Calculated properties

LAK on r2SCAN geometries predicts that an In atom (bonded to 5 O; to 6 O without the defect; 2.73 Å from the defect) at interstitial H (charge +1; as a hydroxyl; nearest metals Ga at 2.5 Å, In at 2.6 Å, In at 2.7 Å, In at 2.9 Å and Ga at 2.9 Å) in amorphous InGaZnO4 (a-InGaZnO4) (remark: such values missed their lab check, which had only other elements; a learned potential made the glass; includes a lasting rearrangement of the glass) has a nuclear quadrupole interaction constant C_Q(¹¹⁵In) of 111 MHz. r2SCAN-D4//ωB97X-D3(BJ) predicts that the gas-phase dissociative electron attachment e⁻ + SnH2Br → SnHBr + H⁻ (remark: not checked against measurements) has a thermodynamic threshold (T = 0 K) of 1.01 eV. scalar-relativistic PBE0 predicts that the He + Si system (two neutral atoms in free space) (lowest electronic state found, relative to the separate atoms) (remark: not checked against measurements) has a pair interaction energy at an interatomic distance of 0.25 Å of 465.8 eV, a pair interaction energy at an interatomic distance of 0.3 Å of 330.9 eV, a pair interaction energy at an interatomic distance of 0.35 Å of 247.1 eV, a pair interaction energy at an interatomic distance of 0.4 Å of 189.1 eV, a pair interaction energy at an interatomic distance of 0.45 Å of 145.7 eV and a pair interaction energy at an interatomic distance of 0.5 Å of 112.2 eV. LDA gives wurtzite Al0.67Sc0.33N co-doped with Ca (8.33% of cation sites) and Hf (8.33% of cation sites) (stress-free, one quasi-random Al24Sc16Hf4Ca4N48 cell, single domain) (remark: not checked against measurements) a piezoelectric tensor element e31 of -0.99 C/m2, a piezoelectric tensor element e15 of -0.15 C/m2 and a piezoelectric modulus e31,f of a laterally clamped film of -7.10 C/m2. RPBE//rev-vdW-DF2 gives the reaction Si2H6* → 2 SiH3* on Ni-terminated δ-Ni2Si(100) (axes b < a < c) (remark: not checked against measurements) a reaction energy at infinite separation of the adsorbed species of -0.66 eV. CCSD(T)//PBE0-D3(BJ) predicts that the gas-phase reaction SBr2 → SBr + Br (remark: not checked against measurements) has a BDE at 298 K of 196.6 kJ mol⁻¹. CCSD(T)//ωB97X-D3(BJ) predicts that the electron-attachment-induced fragmentation of vapor-phase GeF2(OH) into GeF(OH)⁻ and neutral F (remark: not checked against measurements) has a thermodynamic threshold (T = 0 K) of 2.59 eV. r2SCAN-D4//ωB97X-D3(BJ) gives the reaction ReO3Cl(g) → ReO2Cl(g) + O(g) (remark: not checked against measurements) a D_0 of 6.40 eV.